| crystal | space group | functional | N(E) within ~0.4 eV of E<sub>F</sub> [states/eV per atom] |
|---|---|---|---|
| hexagonal Zr<sub>3</sub>Cu<sub>4</sub>Si<sub>2</sub> | P-62m | PBEsol | 0.398 |